Bi1 K3 O1 (#11), (21-1) facet; r2SCAN+rVV10; surface formation energy 0.33 J/m²